We ran r2SCAN meta-GGA on Co5Al4Si (space group No. 123) and found that its logarithmic volume derivative of the magnetic moment is 3.40 and its bulk modulus under hydrostatic loading is 197 GPa.

When Cs2Na3TlO4 (space group P21/c) is calculated with r2SCAN + spin-orbit coupling, the valence-band spin splitting is 0.00 meV, the linear spin-splitting coefficient for holes is 0.00 eV Å, the spin splitting of the conduction band is 0.00 meV and the conduction band spin splitting parameter αc is 0.00 eV Å.

When Sc3Zn2Al4 (space group No. 12) is calculated with r2SCAN meta-GGA, the Zn–Al nearest-neighbor distance is 2.51 angstrom and the Sc–Al nearest-neighbor distance is 2.96 angstrom.

We ran r2SCAN meta-GGA on YPd4Sn3 (space group Pm) (remark: metallic, and in good metals electrons carry most of the heat) and found that its B/G is 3.72, its longitudinal wave velocity is 4.06 km s⁻¹, its transverse elastic wave velocity vt is 1.81 km s⁻¹, its Debye-averaged speed of sound is 2.04 km s⁻¹, its Debye characteristic temperature is 226 K and its minimum lattice thermal conductivity κ_min is 0.59 W/(m·K).

When RbRe3Br10 (space group No. 12) is calculated with r2SCAN+rVV10, the elastic tensor component C11 is 22.5 GPa, the elastic tensor component C12 is 9.4 GPa, the elastic tensor component C13 is 10.2 GPa, the elastic tensor component C22 is 39.2 GPa, the elastic tensor component C23 is 18.1 GPa and the elastic tensor component C33 is 21.0 GPa.

When Hg5In4Cl4 (space group C2/m) is calculated with r2SCAN+rVV10, the volume per atom is 27.4 Å^3/atom.

When Zn4MnSe5 (space group R3m) is calculated with r2SCAN meta-GGA, the Weiss temperature θW is -495 K.

When Ta4Ru2N (space group No. 227) is calculated with r2SCAN meta-GGA, the n(Ta 5d) per atom summed over filled states is 3.7, the occupied Ta 5d band center relative to the Fermi level is -3.07 eV, the n(Ru 4d) per atom summed over filled states is 7.2, the occupied Ru 4d band center relative to the Fermi level is -3.06 eV, the n(N 2p) per atom summed over filled states is 4.1 and the occupied N 2p band center relative to the Fermi level is -6.36 eV.

When CsHIF (space group No. 8) is calculated with r2SCAN+rVV10, the electron effective mass at 13° from the normal to the bc plane is 0.34 m_0, the conduction-band effective mass along b is 0.37 m_0 and the effective electron mass at 13° to the c direction is 0.43 m_0.

We ran r2SCAN meta-GGA on Ba2RuH6 (space group No. 225) and found that its electron DOS effective mass is 3.8 m_0, its effective conduction band density of states (300 K) is 1.8e+20 cm^-3, its energy distance from the lowest conduction band to the next is 0.64 eV, its valence-band hole effective mass is 6.2 m_0, its effective hole mass for density of states calculations is 12 m_0 and its valence-band effective DOS at 300 K is 1.1e+21 cm^-3.

When La4SbTe3 (space group No. 65) is calculated with r2SCAN+rVV10, the elastic tensor component C11 is 96.5 GPa, the elastic tensor component C12 is 13.6 GPa, the elastic tensor component C13 is 67.4 GPa, the elastic tensor component C22 is 152 GPa, the elastic tensor component C23 is 14.1 GPa and the elastic tensor component C33 is 97.8 GPa.

We ran HSE06 hybrid DFT on Ba3CdPtO6 (space group No. 167) and found that its calculated band-gap energy is 3.78 eV.